Formula	Space group	System	Functional	Share of the density of states projected onto magnetic ions at the poorer gap edge in dynamical mean-field theory (0 if there is no gap or a wide band sets it) [%]
Zr6FeGa2	#189	double counting: fixed, kelvin: 600	r2SCAN+DMFT at 600 K with a fixed double counting	0.00
Bi2CuFeO6	R3	double counting: fixed, kelvin: 600	PBEsol+DMFT at 600 K with a fixed double counting	0.00